First-principles data

compound; case; method; remark; result
amorphous HfO2 with 6.7×10¹⁴ OH/cm²; "reaction [C7H5O2]* + HfCl4 → Cl* + [C7H5O2]HfCl3* at a full inhibitor layer of benzoic acid (bound by PhCOOH + OH* → C7H5O2* + H2O; 5.0 per nm²), less one molecule per cell,, 10 Pa gas pressure, 1.19 nm² cell"; transition-state theory on HSE06-D3(BJ)//r²SCAN+rVV10; "not checked against measurements; an unconfirmed saddle; one patch of a glass that a learned potential made; with estimated vibrations"; log10 of the surface reaction rate constant relative to the adsorbed state, k in s⁻¹, T = 250 °C 6.6
methylated amorphous SiO2 (a model of SiOCH), with 2.8 Si-CH3 and 1.4 OH per nm²; reaction O-H* + Ni(dmap)2 → O-Ni(dmap)* + Hdmap (Ni(dmap)2 = bis(1-dimethylamino-2-propoxo)nickel), 1.45 nm² cell; optB88-vdW//r²SCAN+rVV10; "r2SCAN+rVV10 missed its lab check on barriers; a lower path may exist; a spin crossing wasn't calculated; its electronic state is in doubt; one patch of a glass that a learned potential made; the slab may have a lower form"; "activation energy E_a referenced to the adsorbed state 0.80 eV; E_TS relative to the separated reactants -0.76 eV"
bare Ru(0001) surface; "reaction CCTBA → C12H9Co2O6* + H* (by C-H scission; CCTBA = dicobalt hexacarbonyl tert-butylacetylene) at a full inhibitor layer of aniline (bound by aniline → C6H6N* + ½ H2; 1.9 per nm²), lateral cell area: 1.57 nm²"; rev-vdW-DF2//r²SCAN+rVV10; "not checked against measurements; other bonds change too; the inhibitors move aside, over an unknown barrier"; E(adsorbed products) − E(separated reactants) -4.23 eV
TiN (100), bare; "bis(acetylacetonato)dicarbonylruthenium adsorbed on a full inhibitor layer of aniline (bound by aniline → C6H6N* + ½ H2; 4.5 per nm²), lateral cell area: 1.78 nm²"; transition-state theory on r²SCAN+rVV10; "not checked against measurements; with estimated vibrations"; log10[k_des,mol (s⁻¹)] at 150 °C 12.5
bare W(110) surface; "WF6 adsorbed on a full inhibitor layer of butanethiol (bound by BuSH → C4H9S* + ½ H2; 6.1 per nm²), 10 Pa gas pressure, 1.48 nm² cell"; transition-state theory on rev-vdW-DF2//r²SCAN+rVV10; "not checked against measurements; the adsorbed precursor is ionized, so this holds only at about one per cell; with estimated vibrations"; log10 θ_mol,eq (fractional, non-reactive) at 400 °C -6.7